Crystal & Space group & System & Functional & Remark & Formation energy [eV] \\
\hline
HO$_{2}$RbS & C2/m & Vac$_{\mathrm{O}}^{0}$ (site 2 of 3), 40-atom cell, from the pure elements & DFT (r2SCAN) & - & 2.91 \\
CuIr$_{2}$Sc$_{4}$Mg & R$\bar{3}$m & neutral point defect $\mathrm{Cu_{Mg}}$, 32-atom supercell, referenced to the pure elements & PET-OMAD-S (machine-learned potential) & - & -0.44 \\
Ga4NP2As & Pm & neutral P vacancy (site 1 of 2), 32-atom cell, from the pure elements & DFT-PBEsol & doubtful: it includes the strain energy of another functional's geometry & 2.42 \\
AuSb2F12 & P-1 & neutral Cu interstitial, 30-atom cell, from the pure elements & rVV10 & doubtful: a missing or small moment may come from starting with too little spin, or none & -0.86 \\
Cd$_{7}$S$_{2}$Te$_{5}$ & R3m & neutral point defect $\mathrm{V_{Cd}}$ (site 1 of 7), 42-atom supercell, referenced to the pure elements & DFT (r2SCAN) & - & 3.01 \\
Zn$_{2}$HgPbTe$_{4}$ & Pmm2 & neutral point defect $\mathrm{V_{Te}}$ (next to 1 Hg, 1 Pb and 2 Zn), 32-atom supercell, referenced to the pure elements & DFT (LDA) & doubtful: it includes the strain energy of another functional's geometry & 1.64 \\
ordered Ba$_{0.25}$Ca$_{0.75}$Al$_{2}$ & Cm & neutral point defect $\mathrm{V_{Al}}$ (site 1 of 6), 36-atom supercell, referenced to the pure elements & DFT-PBEsol & - & 1.07 \\
YBr$_{3}$ & - & neutral point defect $\mathrm{V_{Br}}$ in a sheet, supercell size: 32 atoms, chemical potential limit: Br-rich & MACE-MPA-0 (machine-learned potential) & - & 2.94 \\
Sr2Cu3NiAs4 & P-4m2 & neutral Ni-on-Cu antisite (4-fold site), 30-atom cell, from the pure elements & DFT (r2SCAN) & - & -0.14 \\
TiPd14Sn & P4/mmm & neutral Pd vacancy (site 1 of 5), 32-atom cell, from the pure elements & DFT (r2SCAN) & - & 1.49 \\
Bi2STeI2 & - & neutral Bi vacancy (next to 3 I, 2 S and 1 Te) in a sheet, 36-atom cell, from the pure elements & DFT (r2SCAN) & - & 2.29 \\
Ir$_{3}$HfB$_{4}$ & P6$_{3}$/m & neutral point defect $\mathrm{B_{Ir}}$, 32-atom supercell, referenced to the pure elements & MS1 & doubtful: it includes the strain energy of another functional's geometry & 2.85 \\
TlNaS$_{3}$ & Cm & neutral point defect $\mathrm{Na_{Tl}}$, 30-atom supercell, referenced to the pure elements & optPBE-vdW & doubtful: it includes the strain energy of another functional's geometry & -1.24 \\
Mg4Au2Sn & R-3m & neutral Mg-on-Au antisite, 28-atom cell, from the pure elements & hybrid DFT (HSE06) & doubtful: it includes the strain energy of another functional's geometry & 1.55 \\
Ga5AlN6 & Pm & neutral Ga vacancy (site 5 of 5), 24-atom cell, from the pure elements & rMS-RPBEl & doubtful: it includes the strain energy of another functional's geometry & 6.31 \\
MnLiCs$_{2}$H$_{6}$ & P$\bar{3}$ & neutral point defect $\mathrm{He_{i}}$, 30-atom supercell, referenced to the pure elements & LAK & doubtful: it includes the strain energy of another functional's geometry & 0.40 \\